DFT results

compound & case & method & remark & E$_B$(Al 2p3/2) (adsorbate-free surface E$_{vac}$ = 0, calibrated to one experimental line) [eV] \\
\hline
OH-terminated amorphous Al$_2$O$_3$ (7.2 OH nm⁻²) & Al atom (bonded to 3 N, and to O of the surface) of intact adsorbed Al(NMe2)3, coverage = 0.90/nm2 & r²SCAN ΔSCF on r²SCAN+rVV10 geometries & its lab check passed, but had no case like this; one small patch, and a learned potential made the glass; the surface is metastable, as it has a lower form; its calibration, in a metal, may not carry over; at best metastable, as a reacted form is lower; a bond of the surface opens & 78.87 \\